crystal & symmetry & method & remark & conduction-band effective mass [m_e] \\
\hline
trigonal MgPb$_2$SSe$_2$ & P$\bar{3}$m1, trigonal & GGA-PBEsol & - & 0.24 \\
BeMg4SSe4 & R3m & r²SCAN & - & 0.23 \\
tetragonal ordered Hg$_{0.2}$Zn$_{0.8}$S$_{0.2}$Te$_{0.8}$ & I$\bar{4}$, tetragonal & GGA-PBEsol & - & 0.07 \\
Rb2NaTcO4 & I-4 & r²SCAN & - & 1.66 \\
rhombohedral KAuCl2 & R-3m, no. 166 & PBEsol+D3(BJ) & doubtful: it relaxed to a cell whose proportions differ from the given one's by over 8% & 0.64 \\
monoclinic BaC$_2$N$_2$Se$_2$ & C2/c, monoclinic & r²SCAN & doubtful & 1.64 \\
orthorhombic ordered In$_{0.6}$Al$_{0.4}$P$_{0.6}$Sb$_{0.4}$ & Imm2, orthorhombic & r²SCAN & - & 0.10 \\
tetragonal Ga$_4$Al$_2$P$_3$As$_3$ & P$\bar{4}$m2, tetragonal & TASK & - & 0.31 \\
RbKNa2Se2 & P4mm & HSE & - & 0.26 \\
trigonal InAl$_5$As$_3$Sb$_3$ & P3m1, trigonal & LDA & doubtful: the gap is so narrow that the bands may be inverted & 0.06 \\
rhombohedral Na$_2$SrGeBr$_6$ & R3, rhombohedral & r2SCAN+rVV10+SOC & - & 1.38 \\
cubic SrHfF$_6$ & Fm$\bar{3}$m, cubic & GGA-PBEsol & - & 0.65 \\